HSE06-D3(BJ)//r2SCAN+rVV10 with a ωB97M-V cluster correction gives the reaction Ge2H6(g) → Ge2H5* + H* (dissociative adsorption) at the two atoms of one dimer (bare Si and bare Si) on otherwise H-terminated Si(001)-(2×1) (2.36 nm² cell) (remark: not checked against measurements) an adsorption energy before reaction (negative if bound) of -0.60 eV and a reaction energy (from the separated reactants to the product) of -2.80 eV.
optB88-vdW//rev-vdW-DF2 gives the reaction Ru(EtCp)(dmpd)* + O* → Ru(dmpd)* + cyclo[C(CH2CH3)(O)CHCHCHCH]* on Ru(0001) (dmpd: 2,4-dimethylpentadienyl) (remark: the same calculation in rev-vdW-DF2 missed its lab check; an adsorbed state has a lower form, perhaps behind a barrier; a lower path, on which other bonds change too, may exist; a lower minimum lies just before the saddle; only an estimate, as no saddle converged) an activation barrier from the separately adsorbed reactants of 2.34 eV.
r2SCAN + T-matrix and Boltzmann transport gives a fluorine-on-arsenic substitution in zinc-blende gallium monoarsenide (charge +2, F relaxed off the site, no free-carrier scattering, 1e20 defects/cm³, 300 K, relaxation-time approximation) (remark: this method missed its lab check on dopants that give free carriers; the defect's scattering is probably a little low) a phonon frequency (below which 50% of the heat is carried) of 1.3 THz and a phonon mean free path (below which 50% of the heat is carried) of 150 nm.
GGA-PBEsol predicts that wurtzite AlN co-doped with Zn (8.33% of cation sites) and Zr (8.33% of cation sites) ((0001) film at 0% biaxial strain, one quasi-random Al40Zn4Zr4N48 cell) (remark: the same calculation in r2SCAN+rVV10 missed its lab check) has an electromechanical coupling kt² of 9.5 %.
ωB97M-V//r2SCAN+rVV10 predicts that imidazole adsorbed on amorphous Al2O3 with 7.2 OH per nm² (coverage 0.90 per nm², intact) (remark: not checked against measurements; one small patch, and a learned potential made the glass; the surface is metastable, as it has a lower form) has an adsorption energy (negative if bound) of -1.59 eV.
rev-vdW-DF2 predicts that Zr(CH3) adsorbed on Si-terminated ZrSi2(021) (axes c < a < b) has a net Bader charge on the adsorbate of 0.90 e, a work function change on adsorption (one adsorbate per 0.92 nm²) of -0.16 eV and a highest harmonic wavenumber of the adsorbate of 2985 cm-1.
r2SCAN + T-matrix and Boltzmann transport predicts that phosphorus vacancies in zinc-blende indium monophosphide (charge +1, no free-carrier scattering, 1e20 defects/cm³, 300 K, relaxation-time approximation) (remark: this method missed its lab check on dopants that give free carriers; the defect's scattering is probably a little low; a lower structure may have been missed; this charge state may not be the stable one) has a phonon frequency (below which 50% of the heat is carried) of 0.74 THz and a phonon mean free path (below which 50% of the heat is carried) of 390 nm.
optB88-vdW//rev-vdW-DF2 gives Th2S3-type dititanium trioxide (remark: not checked against measurements) a harmonic free energy of formation at 200 °C (from solid Ti and O2 gas at 1 bar) of -2.862 eV/atom, a harmonic free energy of formation at 300 °C (from solid Ti and O2 gas at 1 bar) of -2.801 eV/atom and a harmonic free energy of formation at 400 °C (from solid Ti and O2 gas at 1 bar) of -2.740 eV/atom.